Calculated properties

At the PBEsol level, NbZrPb$_{2}$O$_{6}$ (R3m) shows a near-Fermi-level density of states (DOS, window half-width ≈ 0.2 eV) of 0.396 states/eV per atom.